Simulation summary

As3Ga4In3P4 [R3m] / DFT-r2SCAN / a-axis lattice constant: 4.054 angstrom / c-axis length: 69.84 angstrom / density: 4.870 g cm⁻³ / average nearest-neighbor distance ⟨dNN⟩: 2.445 angstrom
intermetallic Ir2CuSn [Fm-3m] / DFT-HSE06 (remark: without LO-TO splitting) / highest phonon wavenumber at q = 0 (without LO–TO splitting): 203 cm-1
1T-VTe2 [P-3m1], -3% biaxial strain in the (0001) plane / HSE12s / calculated energy gap: 0.0 eV
intermetallic MgMoCu2 [P4/mmm] / DFT (LDA) / near-Fermi-level density of states (DOS, window half-width ≈ 0.2 eV): 0.462 states/eV per atom / mean Fermi speed: 5.582 10⁵ m/s
FeRhF6 (iron rhodium fluoride) [R-3] / DFT-r2SCAN / softest optical mode frequency at q = 0 (negative if unstable): 151.0 cm-1
intermetallic MoRh3Al2 [P4/mmm] / PET-OMat-S (machine-learned potential) / ΔEf: -0.8 eV atom⁻¹
LiTlS (lithium thallium sulfide) [P3m1] / DFT-HSE06 / calculated direct band gap: 2.597 eV
intermetallic CaZrTiPt2 [I-4m2] / PET-OMAD-S (machine-learned potential) / arithmetic mean of the Voigt and Reuss shear moduli: 30.32 GPa / Young's modulus (Voigt–Reuss–Hill average): 83.53 GPa / elastic modulus C11: 171.1 GPa / elastic modulus C12: 77.92 GPa / elastic modulus C13: 92.97 GPa / elastic modulus C33: 152.0 GPa